When a (100) film of Ag6 Pt5 (film thickness ~9 Å, {211}-oriented with respect to the parent cubic axes, Pd in place of the outermost Pt) is calculated with HSE03, the computed band gap is 0.0 eV. We ran DFT-HSE06 on the (11-20) surface of MgLaNi2Ga2 (P-3m1) (6.3 Å film) and found that its computed band gap is 0.0 eV. We ran DFT-HSE06 on Ca1 Cu2 Zn2 (I4/mmm) and found that its computed band gap is 0.0 eV. We ran EV93 on W2P3 (C2/m) and found that its computed band gap is 0.0 eV. When Pd1 Zn5 (010) (Amm2) (5.6 Å thick layer) is calculated with DFT-HSE06, the computed band gap is 0.0 eV. Experimentally, bulk ThSe (Fm-3m) has a band gap of 0 eV (a metal, no gap). When CsCl-type thorium monoselenide (110) (5.1 Å thick layer) is calculated with TASK, the computed band gap is 0.0 eV. We ran DFT (LDA) on ordered CdS₀.₅Se₀.₅ (110) (I4₁/amd) (3.9 Å thick layer) and found that its computed band gap is 1.0 eV. When Al3 As2 P1 (101̄0) (P6₃mc) (3.4 Å thick layer) is calculated with HSEsol, the computed band gap is 3.3 eV.